Computed values

| Formula | Case | Method | Remark | Smallest-magnitude principal value of the ⁴⁷Ti hyperfine tensor [MHz] | Intermediate-magnitude principal value of the ⁴⁷Ti hyperfine tensor [MHz] | Largest-magnitude principal value of the ⁴⁷Ti hyperfine tensor [MHz] | Core-polarization contribution to the ⁴⁷Ti isotropic hyperfine coupling [MHz] |
|---|---|---|---|---|---|---|---|
| anatase TiO<sub>2</sub> | Al<sub>Ti</sub>–Y<sub>Ti</sub> center, charge -1, spin 1/2, about Cs symmetry, nucleus: Ti with 6 O at 1.83 to 2.16 Å, 2.16 Å from the atom with the most spin | DFT-HSE06 | this charge is never the stable one | 2.44 | 2.75 | 3.00 | -0.90 |